Calculated properties

r²SCAN+U gives Y3CuO6 in P-1 an E$_{form}$ of -3.12 eV/atom.

r2SCAN meta-GGA gives a Cu$_{3}$CsO$_{2}$(0001) slab in P-3m1 (remark: may be polar) a γ$_{surf}$ of 0.65 J/m^2.

Meep, on r²SCAN with the gap of HSE06 gives NbTiDyCaO$_{4}$N$_{2}$ in Pc (gap: HSE06, wavelength: 193, period: 100, width: 30, height: 150) a WGP extinction ratio at 193 nm of 44.2 dB and a wire-grid polarizer transmittance at 193 nm of 28 %.

AMSET without the carriers' screening of phonons (r²SCAN's bands fitted to HSE06's, with spin-orbit coupling) predicts that Sn$_{7}$BaS$_{8}$ in Cm (temperature: 600, bands: hse06, carriers: holes, doping: 19) has a μ$_{p}$ at 600 K from AMSET of 12 cm²/Vs, a μ$_{h}$ (AMSET, 600 K, second-best axis) of 14 cm²/Vs, a POP share of the total hole scattering rate at 600 K (pure crystal) of 93 %, an intrinsic hole–polar-phonon scattering rate at 600 K of 196.5 per ps, an AMSET carrier mobility at a p-type doping level of 10¹⁹ cm⁻³ and T = 600 K of 11 cm²/Vs and a p-type conductivity at p = 10¹⁹ cm⁻³ and 600 K (AMSET) of 18 S/cm.

r²SCAN+U with independent particles and r²SCAN+U's gap, at long wavelengths gives OsFeCa$_{2}$O$_{6}$ in Pna2$_{1}$ an independent-particle birefringence Δn in the long-wavelength limit of 0.171 and a n(0) (IPA) of 2.65.

r2SCAN meta-GGA predicts that CuGdO$_{2}$ in R-3m has a theoretical electronic band gap of 2.92 eV.

B3LYP gives CaGe3Se4 in Cm a volume per atom of 27.6 A^3/atom.

r2SCAN meta-GGA predicts that shandite-type Pb$_{2}$Pd$_{3}$S$_{2}$ has a bulk modulus K of 67 GPa.

r²SCAN+rVV10 predicts that GaSn2Ge2 in I-4 has a bulk modulus K of 66 GPa.

r2SCAN meta-GGA predicts that a Sn$_{2}$CuIr$_{3}$Ta$_{3}$NaSb$_{2}$(11-20) slab in R3m has a γ$_{surf}$ of 1.80 J/m^2.

r²SCAN+rVV10 predicts that Cu2SeS in R3m has a bulk modulus K of 77 GPa.

linear response in r²SCAN predicts that MoNb$_{3}$Zr$_{2}$B$_{12}$ in P6/mmm (spin-orbit: if heavy) has a λ$_{ep}$ of 0.83.

strained cells' stresses (r²SCAN+rVV10) gives Bi$_{2}$SeS$_{2}$ in Pnma a longitudinal elastic modulus (AMSET input) of 53 GPa.

r²SCAN+rVV10 gives Be$_{3}$P$_{2}$ in P-42$_{1}$m a magnetic moment of 0.00 μB per atom.

HSE06 hybrid DFT predicts that Mg$_{3}$Y$_{3}$N$_{5}$ in P6$_{3}$/mmc has a theoretical direct band gap of 2.34 eV, a theoretical band gap with SOC of 1.91 eV, a ρ of 4.55 g/cm3 and a decomposition energy (negative if stable) of 31 meV/atom.

Boltzmann equation in r²SCAN+U, with Ni's mass set to 24.3 gives cubic NiO (temperature: 300, mass of: Ni, mass: 24.3) a mean phonon Γ/ω at 300 K (r2SCAN+U BTE, atomic mass of one species altered) of 0.60 %, a coherence fraction κ$_{C}$/κ$_{L}$ at 300 K (r2SCAN+U, BTE, one element's mass changed) of 0.22 %, a 4ph share of the total scattering rate of heat-carrying phonons at 300 K (r2SCAN+U phonon BTE, mass substitution on one element) of 13.9 % and a phonon MFP at 50% κ$_{L}$ accumulation at 300 K from the r2SCAN+U BTE with the atomic mass of one element modified of 38.4 nm.

r2SCAN meta-GGA gives AuCu3-type YSn3 in Pm-3m a ρ(300 K) for 8 nm × 8 nm wire from r2SCAN of 39.7 μΩ-cm.

r²SCAN+U with independent particles and r²SCAN+U's gap, at long wavelengths predicts that Ti$_{2}$O$_{3}$ in Immm has an independent-particle birefringence Δn in the long-wavelength limit of 0.063 and a n(0) (IPA) of 2.31.

GGA-PBEsol gives LuHfPbC in P63mc a ρ of 12.68 g/cm3, a decomposition energy (negative if stable) of 46 meV/atom and a D(E$_{F}$) of 0.24 per eV per atom.

r2SCAN meta-GGA predicts that a Th$_{2}$NaSi$_{6}$N$_{11}$(1 1 1) slab in P4bm has a γ$_{surf}$ of 1.78 J/m^2.

HSE06 hybrid DFT gives Nb$_{3}$TaLi$_{4}$O$_{12}$ in R3 a κ$_{L}$ along a at 300 K (HSE06, BTE) of 3.16 W/(m K), a κ$_{lat}$ along the b axis at 300 K from the phonon Boltzmann equation in HSE06 of 3.16 W/(m K), a component of the lattice thermal conductivity tensor along c at 300 K (DFT-HSE06, BTE) of 3.50 W/(m K), a mean free path above which phonons carry half of the heat at 300 K (Boltzmann transport, HSE06) of 16.9 nm, a κ$_{L}$,avg (300 K, isotopically pure, BTE, HSE06) of 3.28 W/(m K) and a four-phonon scattering fraction for heat-carrying phonons at 300 K (BTE, HSE06) of 6.4 %.

PBE0 predicts that Ti$_{2}$ScLiO$_{6}$ in R-3 has an E$_{form}$ of -3.14 eV/atom.

HSE06 hybrid DFT predicts that AgLaO$_{2}$ in P2/c has a volume per atom of 18.3 A^3/atom.

DD-RSH-CAM with spin-orbit coupling gives AlInTe$_{2}$IBr in P3m1 a theoretical electronic band gap of 2.28 eV.